Calculated properties

1. amorphous In-Ga oxide (In:Ga = 1:2), In atom (with a share of the trapped electrons; neighbours O at 2.13, 2.24 and 2.28 Å; nearest metal In at 2.94 Å; 1.91 Å from the defect) at an O vacancy (charge 0; the missing O was bonded to 4 In; nearest metals In at 1.9 Å, In at 2.1 Å, In at 2.2 Å, Ga at 3.3 Å and In at 3.6 Å): LAK on r2SCAN geometries (remark: such values missed their lab check, which had only other elements; a learned potential made the glass) C_Q (e²qQ/h) of ¹¹⁵In -250 MHz, electric field gradient asymmetry parameter 0.71
2. SiO2 on Si0.75Ge0.25(001) strained to Si, Si atom (bonded to 1 H at 1.61 Å, 3 Si at 2.34 to 2.36 Å and 1 Ge at 2.61 Å; bonded to the added H; 4.4 Å into the Si0.75Ge0.25 from the interface) at interstitial H (charge -1; 3.4 Å into the Si0.75Ge0.25 from the interface) in a stack: PBEsol ΔSCF on HSE06 geometries (remark: atoms' shifts narrowly missed their lab check; one small model of the interface; the alloy is an ordered stand-in; the frozen core made Si's shifts 12% too large in test molecules) Si 2p core-level shift relative to the same atom in the defect-free structure -0.46 eV, initial-state contribution to the Si 2p core-level shift relative to the same atom without the defect -0.51 eV, final-state contribution to the Si 2p core-level shift relative to the same atom without the defect 0.05 eV
3. low-density amorphous InGaZnO4 (5.53 g/cm³), In atom (neighbours O at 2.09, 2.10, 2.13 and 2.18 Å; nearest metal In at 3.04 Å; 2.18 Å from the defect) at an O vacancy (charge +1; the missing O was bonded to 4 In; nearest metals In at 2.2 Å, In at 2.3 Å, In at 2.5 Å, In at 2.5 Å and Ga at 3.5 Å): LAK on r2SCAN geometries (remark: a learned potential made the glass; this form is never the stable one in HSE06) site-projected s spin magnetisation (PAW sphere) 0.060 electrons, p-orbital spin population in the atom's PAW sphere 0.031 electrons, net spin of d character in the atom's projector augmented-wave sphere 0.006 electrons
4. rutile GeO2 (P4_2/mnm, tetragonal), F_O–As_Ge pair, global-minimum configuration found for each charge state: DD-r2SCAN (remark: the pair may not be bound; not checked against measurements) relaxation volume in charge state +2 with the Fermi level at the valence band maximum 2.2 Å^3, relaxation volume in charge state +2 with the Fermi level at the conduction band minimum 18.9 Å^3, gradient of formation energy against tensile biaxial strain, (001) plane, charge +2, p-type limit (EF at VBM) -78 meV/%, dE^f/dε under [100] uniaxial tension, charge state +2, EF = EV -21 meV/%
5. monoclinic hafnium zirconium oxide (HfZrO4) (P2_1, monoclinic), N_O defect, ordered alloy, 2a site coordinated by 2 Zr, 1 Hf and 1 O at an average distance of 2.21 Å: G0W0@r2SCAN + r2SCAN relaxation energies (remark: a charge may not be stable; the host's gap may be too narrow; not converged with the cell's size; not checked against measurements) (3+/2+) defect level above the top of the valence band 1.70 eV, (2+/+) defect level above the top of the valence band 1.57 eV, (+/0) defect level above the top of the valence band 2.01 eV
6. (Zn, Zr)-codoped w-AlN with Zn on 16.7% and Zr on 16.7% of cation sites, single-domain (0001) epitaxial film, 0% biaxial strain, alloy modeled by one Al32Zn8Zr8N48 SQS: LDA (remark: not checked against measurements) piezoelectric coefficient e33 2.33 C m⁻², piezoelectric coefficient e31 -0.76 C m⁻², piezoelectric coefficient e15 -0.36 C m⁻², e31,f piezoelectric coefficient of a substrate-clamped film -1.96 C m⁻²
7. diamond-cubic Ge (Fd-3m, cubic), Sb_Ge defect, atoms exchanged with reservoirs of the pure elements: r2SCAN with HSE06 band edges (remark: an unsure finite-size correction; not checked against measurements) formation energy with the Fermi level at midgap 0.71 eV, stable charge state q at midgap EF 1 e
8. NH2/NH-terminated β-Si3N4(0001) with 6.0 NH2 nm⁻² and 6.0 NH nm⁻², Hf atom (in C7H13HfN2; bonded to 2 N and 5 C, and to N of the surface) of the adsorbed product of the step N-Hf(C5H5)(NMe2)2* + NH3 → N-Hf(C5H5)(NH2)(NMe2)* + HNMe2 (earlier: HfCp(NMe2)3 binds at N-H and loses NMe2 as HNMe2), surface coverage 0.67 nm⁻²: r2SCAN+rVV10 (remark: the product may have lower forms) length of the shortest hafnium–nitrogen bond 2.02 Å, max. Hf-N bond distance 2.06 Å, length of the shortest hafnium–carbon bond 2.50 Å, max. Hf-C bond distance 2.55 Å, bond length between adsorbate Hf and surface N 2.05 Å, vertical offset Δz from the highest non-H atom of the pre-adsorption surface 2.0 Å
9. the reactant complex of the gas-phase abstraction IrH(CO)4 + CH3 → Ir(CO)4 + CH4, doublet: PBE0-D3(BJ)//ωB97X-D3(BJ) (remark: not checked against measurements; strong spin-orbit coupling is left out) relative enthalpy at 298 K (vs. separated reactants) -1.2 kJ/mol
10. (100) silicon with a 2×1 dimer reconstruction and every dimer atom singly H-terminated, etch step (*Si)SiBr3 + HBr(g) → *SiH + SiBr4(g) (HBr breaking the last Si-Si back bond; once the site has reacted with 2 HBr), 1.18 nm² supercell: HSE06-D3(BJ)//r2SCAN+rVV10 (remark: its k-points omit Γ, so the gap may be too wide; may include the relief of strain in an etched pit) computed HOMO–LUMO gap of the thin slab after the step (including surface states, any gaseous product removed) 2.28 eV, highest occupied energy level of the slab relative to vacuum after the reaction step and removal of any gaseous product -5.52 eV, vacuum-aligned lowest unoccupied level of the product slab, free of gaseous products -3.25 eV
11. HF-mediated Si–N bond breaking with H3O⁺ participation in the Si(NH2)2(OH)-NH2 cluster model of SiN_x in aqueous media, microsolvated by 3 additional H2O, c(preassociated etchant) = 1 mol/L, associative path: ωB97M-V/SMD//B3LYP-D4 (remark: this method missed its lab check; the change with temperature is unreliable; another path, with a much lower barrier, may be taken instead; ωB97M-V's Si-N barriers are far below those from measured etch rates) Gibbs free energy of activation ΔG‡ at 80 °C for the greatest climb from the reactants or any previously reached minimum 46.0 kJ/mol, per-bond log10 TST rate (rate in s⁻¹) for 1 M preassociated etchant at T = 80 °C 6.1
12. Cu on Ga's site near the interface of amorphous Al2O3 on amorphous InGaZnO4, 1.9 Å into the amorphous InGaZnO4 from interface 1: HSE06 (remark: one site in one model; an unsure charge correction; this method missed its lab check) defect level (0/-1) above EV of a-InGaZnO4 1.47 eV
13. the aqueous cleavage of the Si-C bond of SiF3-CH3 (a cluster model of a low-k organosilicate) by two HF, 3 further explicit waters, etchant at 1 mol/L, its parts already together, associative path: LC-ωPBE-D3(BJ)/SMD//B3LYP-D4 (remark: this method missed its lab check) Gibbs free energy of activation ΔG‡ at 25 °C for the greatest climb from the reactants or any previously reached minimum 143.7 kJ/mol, per-bond log10 TST rate (rate in s⁻¹) for 1 M preassociated etchant at T = 25 °C -12.4
14. an isolated pair of neutral Ne and Rh atoms, lowest electronic state found: scalar-relativistic r2SCAN energy of the next electron configuration found above the lowest at 2.4 Å separation 0.10 eV, energy of the next electron configuration found above the lowest at 2.6 Å separation 0.06 eV, energy of the next electron configuration found above the lowest at 2.8 Å separation 0.03 eV
15. amorphous Al2O3 with 7.2 OH per nm², reaction O-[C3H9Si]* + MoCp2H2 → O-MoH(C5H5)2* + [C3H9Si]H (MoCp2H2 = bis(cyclopentadienyl)dihydridomolybdenum) at a full inhibitor layer of (dimethylamino)trimethylsilane (bound by SiMe3(NMe2) + H* → SiC3H9* + C2H7N; 2.7 per nm²), 1.11 nm² cell, gas at 10 Pa: transition-state theory on r2SCAN+rVV10 (remark: not checked against measurements; from a constrained structure, not a true saddle; one patch of a glass that a learned potential made; the slab has a lower form; with estimated vibrations) log10 of the net rate per site in s⁻¹ at 150 °C, for this reaction in the absence of competing ones -34.6, log10 of the net rate per site in s⁻¹ at 250 °C, for this reaction in the absence of competing ones -28.1, log10 of the net rate per site in s⁻¹ at 350 °C, for this reaction in the absence of competing ones -23.7
16. dissociation of adsorbed CH3CH(CH)NC(CH3)O into adsorbed CH3CH(C)NC(CH3)O and H on Co(0001): optB88-vdW//rev-vdW-DF2 (remark: the same calculation in rev-vdW-DF2 missed its lab check) intrinsic activation energy of the surface step, from the adsorbed reactant 0.45 eV
17. bare Mo(110), surface Mo atom (bonded to 10 Mo, and to N of the adsorbate; 0.1 Å above the adsorbate-free surface's top heavy atom) beside intact adsorbed NH3, coverage 0.89 per nm²: r2SCAN on r2SCAN+rVV10 geometries Bader effective charge of molybdenum in the ground state 0.20 e, Bader charge on core-ionised Mo, counting the hole's positive charge -0.24 e
18. bare CoSi2(111), ending in a Si-Co-Si trilayer, tetrakis(dimethylamido)hafnium adsorbed, 1.10 nm² cell, gas at 10 Pa: transition-state theory on r2SCAN+rVV10 (remark: not checked against measurements) base-10 logarithm of the equilibrium fractional coverage of the intact adsorbate at 250 °C, without reactions 0.0
19. zinc-blende AlAs (F-43m), interstitial O, charge -2, no free-carrier scattering, 1e20 defects/cm³: HSE06 (partly with r2SCAN force constants) + T-matrix and Boltzmann transport (remark: the same calculation in r2SCAN missed its lab check on dopants that give free carriers; the defect's scattering is probably a little low) mean inverse phonon lifetime at 0.5 THz from defect-induced force-constant changes alone 0.040 ns⁻¹, mean inverse phonon lifetime at 1 THz from defect-induced force-constant changes alone 0.71 ns⁻¹, mean inverse phonon lifetime at 1.5 THz from defect-induced force-constant changes alone 3.9 ns⁻¹, mean inverse phonon lifetime at 2 THz from defect-induced force-constant changes alone 15 ns⁻¹, mean inverse phonon lifetime at 3 THz from defect-induced force-constant changes alone 98 ns⁻¹, mean inverse phonon lifetime at 4 THz from defect-induced force-constant changes alone 130 ns⁻¹
20. AlN(10-10) with all Al on-top sites singly occupied by NH2 and all N on-top sites by H, band of the symmetric Si-C stretch of CH3 bonded to Si (mixed with the wag of NH2 bonded to Al; one mode per cell) at the reacting site after the step N-H* + SiMe3(NMe2) → N-SiMe3* + HNMe2, 0.9 nm² supercell: r2SCAN+rVV10 (remark: the product may have lower forms; less sure, as it couples to atoms that were held) ω_harm 638 cm⁻¹
21. Ga-Zn-O in the amorphous phase (Ga:Zn at. ratio 1:1), O atom (bonded to 4 Zn; 3.54 Å from the defect) at an O vacancy (charge +2; the missing O was bonded to 1 Ga and 2 Zn; nearest metals Ga at 1.8 Å, Zn at 2.1 Å, Zn at 2.2 Å, Ga at 3.2 Å and Zn at 3.5 Å): r2SCAN (remark: not checked against measurements; a learned potential made the glass; without the cell's charged background, about 0.2 eV higher per unit of positive charge; with the core hole its sign may differ) initial-state oxygen 1s core-electron binding energy minus its mean value in the film without defects 0.17 eV, O 1s binding energy shift in the initial-state approximation, relative to the same atom without the defect 0.05 eV
22. cubic ZnTe, N_i defect, atoms exchanged with reservoirs of the pure elements: rev-vdW-DF2 with HSE06 band edges (remark: a lower state may be missing; not checked against measurements) formation energy with the Fermi level at midgap 3.13 eV, stable charge state q at midgap EF -1 e
23. SiF2 adsorbed on Ru/Si-terminated CsCl-type RuSi(110): r2SCAN+rVV10//rev-vdW-DF2 (remark: the same calculation in rev-vdW-DF2 missed its lab check on binding energies) harmonic Gibbs free energy of adsorption at 10 Pa and 200 °C -1.44 eV, harmonic Gibbs free energy of adsorption at 10 Pa and 300 °C -1.19 eV, harmonic Gibbs free energy of adsorption at 10 Pa and 400 °C -0.94 eV
24. the aqueous cleavage of the Si-N bond of Si(NH2)3-NHSi(CH3)3 (a cluster model of SiCN) by water (helped by H3PO4), 3 further explicit waters, etchant at 1 mol/L, associative path: ωB97M-V/SMD//B3LYP-D4 (remark: this method missed its lab check; the vibrations don't confirm a saddle; probably overstates the barrier, as another protonated group would leave first; ωB97M-V's Si-N barriers are far below those from measured etch rates) overall free-energy barrier ΔG‡ (25 °C, largest climb from the reactants or any earlier minimum, even an off-pathway one) 85.8 kJ/mol, log10 of the Eyring rate constant per bond (s⁻¹) at 25 °C and 1 M etchant -2.2